Calculated properties

[r²SCAN] YSc₂MgIn₄ in #166: permittivity at 633 nm (ε1) = -3.1, permittivity at 633 nm (ε2) = 22
[r²SCAN] MgVB3 in Cmcm: permittivity at 633 nm (ε1) = 0.36, permittivity at 633 nm (ε2) = 24
[r²SCAN] ZrZn22 in Fd-3m: permittivity at 633 nm (ε1) = -16, permittivity at 633 nm (ε2) = 44
[r²SCAN] YNiAl₂ in #65: permittivity at 633 nm (ε1) = -4.1, permittivity at 633 nm (ε2) = 11